First-principles data

1. orthorhombic Pd6AgZn5 (space group Immm): DFT-r2SCAN reflectance (450 nm) 51 %, reflectance (550 nm) 56 %, reflectance (633 nm) 61 %, reflectance (650 nm) 62 %
2. tetragonal La4Co2Pd (space group I-42d): DFT-r2SCAN reflectance (450 nm) 57 %, reflectance (550 nm) 61 %, reflectance (633 nm) 61 %, reflectance (650 nm) 62 %
3. TaNbC (space group Pnma): DFT-r2SCAN reflectance (450 nm) 50 %, reflectance (550 nm) 52 %, reflectance (633 nm) 53 %, reflectance (650 nm) 54 %
4. tetragonal MgHfIr2 (space group P4/mmm): DFT-r2SCAN reflectance (450 nm) 45 %, reflectance (550 nm) 56 %, reflectance (633 nm) 62 %, reflectance (650 nm) 62 %
5. Ba8PdPt2In (space group P2/m): DFT-r2SCAN reflectance (450 nm) 23 %, reflectance (550 nm) 55 %, reflectance (633 nm) 60 %, reflectance (650 nm) 60 %
6. orthorhombic Ca2Zn3Si (space group Fmmm): DFT-r2SCAN reflectance (450 nm) 48 %, reflectance (550 nm) 59 %, reflectance (633 nm) 61 %, reflectance (650 nm) 61 %
7. hexagonal Y2Zn6Sn3 (space group P-62m): DFT-r2SCAN reflectance (450 nm) 66 %, reflectance (550 nm) 64 %, reflectance (633 nm) 63 %, reflectance (650 nm) 63 %
8. tetragonal LaMgIn6 (space group P4/mmm): DFT-r2SCAN reflectance (450 nm) 74 %, reflectance (550 nm) 80 %, reflectance (633 nm) 81 %, reflectance (650 nm) 81 %
9. orthorhombic CaPt5Ge2 (space group Immm): DFT-r2SCAN reflectance (450 nm) 56 %, reflectance (550 nm) 55 %, reflectance (633 nm) 55 %, reflectance (650 nm) 56 %
10. Hf3ZrBN3 (space group Pm-3m): DFT-r2SCAN reflectance (450 nm) 35 %, reflectance (550 nm) 46 %, reflectance (633 nm) 54 %, reflectance (650 nm) 53 %
11. Y4BiSeS2 (space group P2/m): DFT-r2SCAN reflectance (450 nm) 29 %, reflectance (550 nm) 30 %, reflectance (633 nm) 38 %, reflectance (650 nm) 40 %
12. LaNi2Ir (space group R-3m): DFT-r2SCAN reflectance (450 nm) 52 %, reflectance (550 nm) 55 %, reflectance (633 nm) 60 %, reflectance (650 nm) 61 %
13. PrNi2As2 (space group P4/nmm): DFT-r2SCAN reflectance (450 nm) 48 %, reflectance (550 nm) 50 %, reflectance (633 nm) 48 %, reflectance (650 nm) 48 %
14. cubic NdMg2Ag (space group Fm-3m): DFT-r2SCAN reflectance (450 nm) 52 %, reflectance (550 nm) 52 %, reflectance (633 nm) 43 %, reflectance (650 nm) 44 %
15. Zr5Ge2Te (space group I4/mcm): DFT-r2SCAN reflectance (450 nm) 46 %, reflectance (550 nm) 46 %, reflectance (633 nm) 50 %, reflectance (650 nm) 50 %
16. tetragonal ScTi4Fe5 (space group P4/mmm): DFT-r2SCAN reflectance (450 nm) 60 %, reflectance (550 nm) 58 %, reflectance (633 nm) 58 %, reflectance (650 nm) 58 %